DFT results

When D022 Al<sub>3</sub>Ta is calculated with r2SCAN, the bulk modulus is 143 GPa. When TiCaSc<sub>2</sub>O<sub>6</sub> (R3, #146) is calculated with SevenNet-l3i5 (machine-learned potential), the bulk modulus is 155 GPa. When Hf3CN2 (P-3m1) is calculated with PET-OMAD-S (machine-learned potential), the bulk modulus is 252 GPa. When AlGa<sub>3</sub>In<sub>2</sub>P<sub>6</sub> (P3m1, #156) is calculated with PET-MAD-S 1.6 (machine-learned potential), the bulk modulus is 74 GPa.